HfZrNi2Si4 (Pm) by PET-OMat-S (machine-learned potential) → arithmetic mean of the Voigt and Reuss shear moduli 59.78 GPa, polycrystalline Young's modulus (Hill) 157.2 GPa